DFT results

Task: estimate the r2SCAN+rVV10 result for AlGeSe (R-3m, No. 166).
Answer: exfoliation energy per unit area 14.9 meV Å⁻², energy of exfoliation 32 meV atom⁻¹, monolayer ionization energy 4.55 eV and electron affinity of the monolayer 3.28 eV

Task: estimate the r2SCAN+rVV10 result for NbZr3S8 (R-3m, No. 166).
Answer: exfoliation energy per unit area 17.8 meV Å⁻², energy of exfoliation 67 meV atom⁻¹, exfoliation energy from a more stable stacking 19.6 meV Å⁻², N(E_F) of the monolayer 0.23 per eV per atom and monolayer work function 5.55 eV

Task: estimate the r2SCAN+rVV10 result for TcLi2I6 (R-3, No. 148).
Answer: exfoliation energy per unit area 13.8 meV Å⁻², energy of exfoliation 67 meV atom⁻¹ and monolayer ionization energy 6.45 eV

Task: estimate the r2SCAN+rVV10 result for SrAu2SnS4 (I222).
Answer: exfoliation energy per unit area 29.3 meV Å⁻², energy of exfoliation 181 meV atom⁻¹ and monolayer ionization energy 6.52 eV

Q: What does r2SCAN+rVV10 give for ZnPdSrBa (R3m, No. 160)?
A: The exfoliation energy per unit area is 40.7 meV Å⁻², the energy of exfoliation is 175 meV atom⁻¹, the exfoliation energy from a more stable stacking is 41.1 meV Å⁻², the N(E_F) of the monolayer is 0.78 per eV per atom and the vacuum potential jump across the isolated layer is 0.10 eV.

Q: What does r2SCAN+rVV10 give for C32H28MnO10 (P-1, No. 2)?
A: The exfoliation energy per unit area is 18.7 meV Å⁻², the energy of exfoliation is 21 meV atom⁻¹, the monolayer ionization energy is 4.10 eV and the electron affinity of the monolayer is 2.22 eV.

Q: What does r2SCAN+rVV10 give for indium iodate (R-3, No. 148)?
A: The exfoliation energy per unit area is 37.1 meV Å⁻², the energy of exfoliation is 117 meV atom⁻¹ and the monolayer ionization energy is 7.24 eV.

Task: estimate the r2SCAN+rVV10 result for LiI·2H2O (P-1).
Answer: exfoliation energy per unit area 25.8 meV Å⁻², energy of exfoliation 53 meV atom⁻¹ and interlayer binding energy without relaxation of the isolated layer 33.4 meV Å⁻²

Task: estimate the r2SCAN+rVV10 result for NbS2ICl (P-1, No. 2).
Answer: exfoliation energy per unit area 14.9 meV Å⁻², energy of exfoliation 57 meV atom⁻¹ and monolayer ionization energy 5.78 eV

Q: What does r2SCAN+rVV10 give for RuBiO5 (P1, No. 1)?
A: The exfoliation energy per unit area is 16.5 meV Å⁻², the energy of exfoliation is 35 meV atom⁻¹ and the monolayer ionization energy is 6.95 eV.

Q: What does r2SCAN+rVV10 give for PdNi2Te6 (P-31m, No. 162)?
A: The exfoliation energy per unit area is 36.3 meV Å⁻², the energy of exfoliation is 161 meV atom⁻¹, the exfoliation energy from a more stable stacking is 36.7 meV Å⁻², the N(E_F) of the monolayer is 0.50 per eV per atom and the monolayer work function is 4.58 eV.

Task: estimate the r2SCAN+rVV10 result for Ag2As2Se5 (C2/m).
Answer: exfoliation energy per unit area 20.5 meV Å⁻², energy of exfoliation 56 meV atom⁻¹, N(E_F) of the monolayer 0.36 per eV per atom, monolayer work function 5.32 eV and layer thickness z_max − z_min from atomic coordinates 6.65 Å

Task: estimate the r2SCAN+rVV10 result for C9H9NNaO7PS (P-1, No. 2).
Answer: exfoliation energy per unit area 13.6 meV Å⁻², energy of exfoliation 17 meV atom⁻¹, monolayer ionization energy 5.24 eV and electron affinity of the monolayer 3.02 eV

Task: estimate the r2SCAN+rVV10 result for TaAgBr6 (C2/m, No. 12).
Answer: exfoliation energy per unit area 14.7 meV Å⁻², energy of exfoliation 77 meV atom⁻¹, monolayer ionization energy 6.41 eV and electron affinity of the monolayer 5.23 eV

Task: estimate the r2SCAN+rVV10 result for AlGaSe3 (Cmc2_1, No. 36).
Answer: exfoliation energy per unit area 17.2 meV Å⁻², energy of exfoliation 40 meV atom⁻¹, monolayer ionization energy 6.44 eV and electron affinity of the monolayer 3.95 eV

Task: estimate the r2SCAN+rVV10 result for Sn2Sb2Te5 (P-3m1, No. 164).
Answer: exfoliation energy per unit area 19.6 meV Å⁻², energy of exfoliation 35 meV atom⁻¹ and monolayer ionization energy 4.91 eV

Task: estimate the r2SCAN+rVV10 result for BaYbI4 (P2/m).
Answer: exfoliation energy per unit area 9.4 meV Å⁻², energy of exfoliation 62 meV atom⁻¹, exfoliation energy from a more stable stacking 9.9 meV Å⁻² and monolayer ionization energy 3.74 eV

Task: estimate the r2SCAN+rVV10 result for GaRuCa2 (R3m, No. 160).
Answer: exfoliation energy per unit area 41.3 meV Å⁻², energy of exfoliation 159 meV atom⁻¹, N(E_F) of the monolayer 0.75 per eV per atom, monolayer work function 2.69 eV and net magnetisation M of the isolated layer 0.31 μB per formula unit

Q: What does r2SCAN+rVV10 give for Nb4CuSe8 (C2/m, No. 12)?
A: The exfoliation energy per unit area is 26.0 meV Å⁻², the energy of exfoliation is 42 meV atom⁻¹, the N(E_F) of the monolayer is 0.47 per eV per atom, the monolayer work function is 5.70 eV and the layer thickness z_max − z_min from atomic coordinates is 9.74 Å.

Q: What does r2SCAN+rVV10 give for Bi2CaSe4 (R-3m, No. 166)?
A: The exfoliation energy per unit area is 17.9 meV Å⁻², the energy of exfoliation is 38 meV atom⁻¹ and the monolayer ionization energy is 6.31 eV.

Q: What does r2SCAN+rVV10 give for Au2SiS3 (Cmc2_1, No. 36)?
A: The exfoliation energy per unit area is 20.4 meV Å⁻², the energy of exfoliation is 78 meV atom⁻¹ and the monolayer ionization energy is 5.60 eV.

Q: What does r2SCAN+rVV10 give for TcNa2I8 (C2/m, No. 12)?
A: The exfoliation energy per unit area is 8.0 meV Å⁻², the energy of exfoliation is 57 meV atom⁻¹ and the exfoliation energy from a more stable stacking is 11.1 meV Å⁻².

Q: What does r2SCAN+U+rVV10 give for MnMgBr4 (P2/m, No. 10)?
A: The exfoliation energy per unit area is 12.1 meV Å⁻², the energy of exfoliation is 52 meV atom⁻¹, the monolayer ionization energy is 6.95 eV, the electron affinity of the monolayer is 3.12 eV and the layer thickness z_max − z_min from atomic coordinates is 3.03 Å.

Q: What does r2SCAN+rVV10 give for Bi2BaO4 (C2/m, No. 12)?
A: The exfoliation energy per unit area is 22.0 meV Å⁻², the energy of exfoliation is 42 meV atom⁻¹ and the monolayer ionization energy is 5.01 eV.